## 4H-SiC (P63mc) at a substitutional Be doping level of 7.6×10²⁰/cm³ (1.56% of C lattice sites), charge-neutral periodic doping, quasicubic site bonded to 4 silicon atoms, cell fixed to the undoped r2SCAN lattice, dopant site symmetry 3m, no spin-orbit interaction
LAK on r2SCAN geometries results
remark: not checked against measurements; another form is close in energy, and other methods may prefer it; the valence band edge is ill-defined
theoretical mean energy of the second-lowest minority-spin Be p level in the gap (above the valence band edge): 1.59 eV
theoretical bottom of the second-lowest minority-spin Be p level in the gap (above the valence band edge): 1.37 eV
theoretical top of the second-lowest minority-spin Be p level in the gap (above the valence band edge): 1.77 eV
filling of the second-lowest minority-spin Be p level in the gap: 0.0 %
share on Be of the second-lowest minority-spin Be p level in the gap: 26 %